First-principles data

Crystal, Symmetry, Case, measured, Functional, Remark, Calculated electronic band gap [eV]
tetragonal manganese dichloride, #125, -, -, PBEsol, -, 1.8
rock-salt cadmium(II) oxide, -, -1% biaxial strain in the (001) plane, unstrained CdO (Fm-3m): optical gap 2.5 eV (direct), revTPSS, -, 0.0
TiNb4Mo, F-43m, -, -, LDA, -, 0.0
trigonal Cr2Al, #164, spins up-up-down, -, HSE06, -, 0.0
B1 cadmium selenide, -, -, CdSe (phase not stated): band gap 1.74 eV (bulk material), HSE03, doubtful, 0.2
AlB2-type manganese diboride, #191, -, "band gap 0 eV (a metal, no gap)", HSE12s, not the ground state, 0.0
tetragonal MgAg2ZrSe4, #82, +3.6% biaxial strain in the (001) plane, -, rMS-RPBEl, -, 1.7
α-quartz GeO2, P3121, +1.5% uniaxial strain along [1-100], "unstrained GeO2 (hexagonal, quartz type, P3121): band gap 6.6 eV", vdW-DF3-opt2, -, 3.4
GeTe2, P41212, -, "GeTe2 (phase not stated): optical gap 0.84 eV (film, annealed at 80 °C, partly crystallised, Tauc plot)", r2SCAN-L, -, 0.5
monoclinic C16H11BrO, #14, at 2 GPa, -, r2SCAN+D3(BJ)-ATM, -, 1.9
C10H10Cl4N2Pt, C2/m, at 3 GPa, -, HSE06+D3(BJ), -, 2.1
Au5Ag4Bi, P3m1, -, -, vdW-DF-C09, -, 0.0
monoclinic C2H9N4O4P, #9, at 1 GPa, -, revPBE0, -, 7.4
rhombohedral LaCsSe2, #166, -, -, AM05+U, -, 2.1
monoclinic NiSi2P3, #8, Imm2 order, -, BEEF-vdW, -, 0.0
AuCuF6, R-3, -, -, HSE06, doubtful, 0.4